DFT results

At the r²SCAN+rVV10 level, CoCp2 adsorbed on amorphous Al2O3 with 7.2 OH per nm² (associative (non-dissociative) adsorption at 0.90 nm⁻²) (remark: one small patch, and a learned potential made the glass; the surface is metastable, as it has a lower form) shows a shortest nonbonded distance from adsorbate Co to surface H of 3.00 Å, a largest change in Co-C bond length on adsorption of 0.076 Å and a largest change in C-C bond length on adsorption of -0.036 Å.